Simulation summary

* InGaZnO$_4$ (amorphous, low density, 5.24 g/cm³), Zn atom (neighbours O at 1.88, 1.89, 2.03 and 2.04 Å; nearest metal In at 2.79 Å; 4.38 Å from the defect) at an O vacancy (charge +1; the missing O was bonded to 1 In, 2 Ga and 1 Zn; nearest metals Ga at 1.8 Å, Ga at 1.9 Å, In at 2.7 Å, Zn at 2.9 Å and Zn at 3.7 Å): r2SCAN (remark: a learned potential made the glass; this form is never the stable one in HSE06) site-projected s spin magnetisation (PAW sphere) 0.002 electrons, p-electron spin moment of the atom within its PAW sphere 0.002 electrons, d-orbital spin population in the atom's PAW sphere 0.001 electrons
* amorphous form of Ga$_2$O$_3$, O atom (neighbours Ga at 1.87 Å (which has 3 O), Ga at 1.88 Å (4 O), Ga at 1.89 Å (4 O); 3.4 Å from the defect) at an O vacancy holding one H (charge 0; as H on metal; the missing O was bonded to 3 Ga; nearest metals Ga at 1.7 Å, Ga at 1.9 Å, Ga at 2.5 Å, Ga at 3.3 Å and Ga at 3.3 Å): r2SCAN (remark: a learned potential made the glass; this form is never the stable one in HSE06) site-projected s spin magnetisation (PAW sphere) 0.009 electrons, p-electron spin moment of the atom within its PAW sphere 0.052 electrons
* amorphous multicomponent oxide with In, Ga and Zn cations in a mole ratio of 1:1:4, H atom (neighbours Zn at 1.68 Å (which has 3 O), Zn at 1.70 Å (3 O); nearest O at 2.22 and 2.37 Å; H at 2.27 Å) at an O vacancy holding two H (charge +1; as two H on metals; the missing O was bonded to 1 In and 3 Zn; nearest metals Zn at 1.8 Å, Zn at 1.9 Å, Zn at 2.1 Å, In at 2.6 Å and Ga at 3.2 Å): r2SCAN (remark: a learned potential made the glass; this form is never the stable one in HSE06) site-projected s spin magnetisation (PAW sphere) 0.140 electrons
* amorphous multicomponent oxide with In, Ga and Zn cations in a mole ratio of 1:1:2, In atom (neighbours O at 2.11, 2.12, 2.13, 2.15 and 2.19 Å; nearest metal Zn at 2.89 Å; 3.03 Å from the defect) at an O vacancy holding two H (charge +1; as two H on metals; the missing O was bonded to 1 Ga and 2 Zn; nearest metals Ga at 1.9 Å, Zn at 2.0 Å, Zn at 2.2 Å, Zn at 3.2 Å and Ga at 3.3 Å): LAK on r2SCAN geometries (remark: a learned potential made the glass; the structure isn't a minimum in HSE06; this form is never the stable one in HSE06) site-projected s spin magnetisation (PAW sphere) -0.002 electrons, p-electron spin moment of the atom within its PAW sphere -0.003 electrons, d-orbital spin population in the atom's PAW sphere 0.000 electrons
* amorphous multicomponent oxide with In, Ga and Zn cations in a mole ratio of 2:3:1, O atom (neighbours Ga at 1.84 Å (which has 3 O), In at 2.06 Å (6 O), Zn at 2.10 Å (5 O); 3.15 Å from the defect) at an O vacancy (charge +1; the missing O was bonded to 2 In and 2 Ga; nearest metals Ga at 1.9 Å, In at 2.3 Å, Ga at 2.5 Å, In at 2.8 Å and In at 3.6 Å): HSE06 on r2SCAN geometries (remark: a learned potential made the glass; it may ionize in a larger cell; this form is never the stable one in HSE06) site-projected s spin magnetisation (PAW sphere) 0.005 electrons, p-electron spin moment of the atom within its PAW sphere 0.048 electrons
* amorphous multicomponent oxide with In, Ga and Zn cations in a mole ratio of 4:1:1, In atom (neighbours O at 2.15, 2.16, 2.18, 2.26, 2.28 and 2.31 Å; nearest metal In at 3.14 Å; 2.4 Å from the defect) at an O vacancy holding one H (charge 0; as H on metal; the missing O was bonded to 1 In and 2 Ga; nearest metals In at 1.9 Å, Zn at 2.0 Å, In at 2.4 Å, In at 2.5 Å and Ga at 3.4 Å): LAK on r2SCAN geometries (remark: a learned potential made the glass; the structure isn't a minimum in HSE06; this form is never the stable one in HSE06) site-projected s spin magnetisation (PAW sphere) -0.002 electrons, p-electron spin moment of the atom within its PAW sphere -0.002 electrons, d-orbital spin population in the atom's PAW sphere 0.001 electrons
* amorphous In-Ga-Zn oxide (In:Ga:Zn = 1:3:2), O atom (neighbours Ga at 1.83 Å (which has 4 O), Zn at 1.97 Å (4 O), In at 2.16 Å (4 O); 4.45 Å from the defect) at an O vacancy holding one H (charge 0; as H on metal; the missing O was bonded to 1 In, 1 Ga and 2 Zn; nearest metals Ga at 1.6 Å, Zn at 1.9 Å, In at 2.6 Å, Zn at 2.6 Å and Zn at 3.6 Å): HSE06 on r2SCAN geometries (remark: a learned potential made the glass; it may ionize in a larger cell; this form is never the stable one in HSE06) site-projected s spin magnetisation (PAW sphere) 0.010 electrons, p-electron spin moment of the atom within its PAW sphere 0.054 electrons
* amorphous In-Ga mixed oxide with a molar In-to-Ga ratio of 3:1, In atom (neighbours O at 2.12, 2.28, 2.28, 2.33 and 2.42 Å; nearest metal Ga at 2.97 Å; 2.02 Å from the defect) with the most spin in its sphere at an O vacancy (charge +1; the missing O was bonded to 4 In; nearest metals In at 2.0 Å, In at 2.2 Å, In at 2.3 Å, In at 3.0 Å and Ga at 3.2 Å): HSE06 on r2SCAN geometries (remark: a learned potential made the glass; it may ionize in a larger cell; this form is never the stable one in HSE06) site-projected s spin magnetisation (PAW sphere) 0.206 electrons, p-electron spin moment of the atom within its PAW sphere 0.065 electrons, d-orbital spin population in the atom's PAW sphere 0.002 electrons